{"formula": "trigonal LaMg2Bi2(01-13) surface", "sg": "P-3m1", "xc": "r2SCAN+rVV10", "surface energy [J/m²]": 0.56}
{"formula": "monoclinic CrVO2(OH)2(001) surface", "sg": "Pm", "xc": "r2SCAN+rVV10", "remark": "may be polar", "surface energy [J/m²]": 0.72}
{"formula": "tetragonal LiFe2Rh2IrO8(001) surface", "sg": "P4_32_12", "xc": "r2SCAN+U", "surface energy [J/m²]": 1.51}
{"formula": "tetragonal NbZn2Ga(111) surface", "sg": "P4/mmm", "xc": "r2SCAN", "surface energy [J/m²]": 1.72}
{"formula": "KAcS2", "sg": "I41/amd", "case": "(101) surface", "xc": "r2SCAN+rVV10", "surface energy [J/m²]": 0.52}
{"formula": "trigonal SrMg2N2(01-12) surface", "sg": "P-3m1", "xc": "r2SCAN", "surface energy [J/m²]": 1.05}
{"formula": "monoclinic ThHfZr4Ge2O16(001) surface", "sg": "P2", "xc": "r2SCAN", "surface energy [J/m²]": 1.10}
{"formula": "trigonal GaGeSe(0001) surface", "sg": "P-3m1", "xc": "r2SCAN+D4", "surface energy [J/m²]": 0.11}
{"formula": "tetragonal PbYBiZrO6(113) surface", "sg": "P4bm", "xc": "r2SCAN+rVV10", "remark": "may be polar", "surface energy [J/m²]": 0.84}
{"formula": "hexagonal CdIn(11-20) surface", "sg": "P6_3/mmc", "xc": "r2SCAN+rVV10", "surface energy [J/m²]": 0.58}
{"formula": "YMoN2", "sg": "Pnma", "case": "(104) surface", "xc": "r2SCAN", "surface energy [J/m²]": 1.97}
{"formula": "tetragonal ZnSi2As2Te2(211) surface", "sg": "P-42_1m", "xc": "r2SCAN", "surface energy [J/m²]": 0.49}
{"formula": "CsBaSb", "sg": "P63/mmc", "case": "(10-13) surface", "xc": "r2SCAN", "surface energy [J/m²]": 0.34}
{"formula": "rhombohedral AlHS(11-20) surface", "sg": "R3m", "xc": "r2SCAN+rVV10", "surface energy [J/m²]": 0.40}
{"formula": "cubic Rb2LiSbF6(110) surface", "sg": "Fm-3m", "xc": "r2SCAN+rVV10", "surface energy [J/m²]": 0.22}
{"formula": "tetragonal Ca3AgHgN3(112) surface", "sg": "I4mm", "xc": "r2SCAN+rVV10", "surface energy [J/m²]": 1.02}
{"formula": "NiPd3O8", "sg": "R-3m", "case": "(01-18) surface, no spin", "xc": "r2SCAN", "remark": "may be polar", "surface energy [J/m²]": 1.66}
{"formula": "cubic Sr8Zr3TiGe4O24(210) surface", "sg": "Pm-3m", "xc": "r2SCAN", "surface energy [J/m²]": 1.51}
{"formula": "triclinic CsGe2Br5(100) surface", "sg": "P1", "xc": "r2SCAN+rVV10", "surface energy [J/m²]": 0.18}
{"formula": "orthorhombic La12Ni5Bi(100) surface", "sg": "Immm", "case": "no spin", "xc": "r2SCAN", "surface energy [J/m²]": 0.71}
{"formula": "orthorhombic Si2B2O7(010) surface", "sg": "Pmn2_1", "xc": "r2SCAN", "surface energy [J/m²]": 0.16}
{"formula": "tetragonal Zr5Cu4(105) surface", "sg": "I4/mmm", "xc": "r2SCAN", "surface energy [J/m²]": 1.91}
{"formula": "trigonal Ca3Mg2Cu2Sb4(10-12) surface", "sg": "P-3m1", "xc": "r2SCAN", "surface energy [J/m²]": 0.65}
{"formula": "Bi4CuRh4SnIr3Te3Se8", "sg": "R3", "case": "(11-20) surface", "xc": "r2SCAN+rVV10", "remark": "may be polar", "surface energy [J/m²]": 1.13}
{"formula": "hexagonal AgZn3(10-11) surface", "sg": "P-6m2", "xc": "r2SCAN", "surface energy [J/m²]": 0.91}
{"formula": "tetragonal HoRuAsO(102) surface", "sg": "P4/nmm", "xc": "r2SCAN", "surface energy [J/m²]": 1.34}
{"formula": "Sm2SbSi6N11", "sg": "P4bm", "case": "(001) surface", "xc": "r2SCAN", "remark": "may be polar", "surface energy [J/m²]": 2.48}
{"formula": "monoclinic PbTa2O6(100) surface", "sg": "C2/c", "xc": "r2SCAN", "surface energy [J/m²]": 0.58}
{"formula": "orthorhombic Bi14O14(TeO3)4TeSe2(100) surface", "sg": "Fmm2", "xc": "r2SCAN+rVV10", "surface energy [J/m²]": 0.31}
{"formula": "K2Sn2S3", "sg": "I213", "case": "(211) surface", "xc": "r2SCAN+rVV10", "surface energy [J/m²]": 0.40}
{"formula": "Sc4AsSe3", "sg": "P63/mmc", "case": "(10-12) surface", "xc": "r2SCAN", "surface energy [J/m²]": 0.99}
{"formula": "rhombohedral TiVO3(0001) surface", "sg": "R-3", "xc": "r2SCAN+U", "surface energy [J/m²]": 1.45}